DFT results

crystalline InGaZnO4 (R3m) at a substitutional Zr doping level of 3.1×10²¹/cm³ (In-site fraction 25%), crystal with Ga and Zn in separate layers, periodic array of neutral dopants, at the undoped r2SCAN lattice, site symmetry 3m by DFT (r2SCAN) (remark: not checked against measurements) -> average distance from Zr to its nearest neighbors 2.140 Å, shortest bond length around Zr 2.090 Å, max. Zr NN distance 2.190 Å, Zr off-centering distance 0.26 Å, avg. NN bond length of the replaced host atom (undoped) 2.188 Å
Zr-doped β-Ga2O3 (C2/m, 4.17% of Ga sites substituted, 1.6×10²¹ cm⁻³), periodic array of neutral dopants, site beside 6 O, at the undoped r2SCAN lattice, site symmetry m by DFT (r2SCAN) (remark: not checked against measurements) -> average distance from Zr to its nearest neighbors 2.091 Å, shortest bond length around Zr 2.010 Å, max. Zr NN distance 2.187 Å, Zr off-centering distance 0.14 Å, avg. NN bond length of the replaced host atom (undoped) 1.998 Å, mean normal strain (ε_xx + ε_yy + ε_zz)/3 on freeing the cell 0.777 %